First-principles data

Crystal & Space group & Theory & Formation energy [eV/atom] & measured \\
\hline
ScNiB4 & Pbam & r²SCAN & -0.60 & - \\
KBaCuSnSe4 & I222 & r²SCAN & -1.07 & - \\
CaSiF6 & P-1 & r²SCAN & -3.74 & CaSiF6 (tetragonal): formation enthalpy -2824 kJ/mol (298.15 K) \\
Fe8MoO3(PO4)(P2O7)3 & P1 & r2SCAN+U & -2.17 & - \\